crystal	space group	functional	bulk modulus −V(∂P/∂V) [GPa]
MgZr2Zn3	P4/mmm	r2SCAN	81.2
Ba₅Ca	P4/mmm, tetragonal	r2SCAN	9.3
CoTa4Te4	Pbam	r²SCAN+rVV10	22.4
CaMgO₂ (calcium magnesium dioxide)	Pmmn, orthorhombic	r2SCAN	135